We ran r²SCAN on NbPt2 in Immm (+0.8% biaxial strain in the (001) plane) and found that its longest Nb bond length in the first coordination shell is 2.838 Å and its ε⊥ (normal to the (001) plane) is -0.610 %.
When R-niobium(V) oxide (-1% uniaxial strain along [001]) is calculated with r²SCAN, the longest Nb bond length in the first coordination shell is 2.203 Å and the average transverse strain is 0.170 %.
When NbW in Cmmm (at 5 GPa) is calculated with r²SCAN, the longest Nb bond length in the first coordination shell is 2.776 Å and the relative change in volume ΔV/V0 is -1.956 %.